First-principles data

Measurements on CuAlS2 (I-42d) find a band gap of 3.49 eV (chalcopyrite, 300 K, direct, electroreflectance). Within mBJ, chalcopyrite CuAlS2 (I-42d) is found to have a theoretical band gap of 2.53 eV.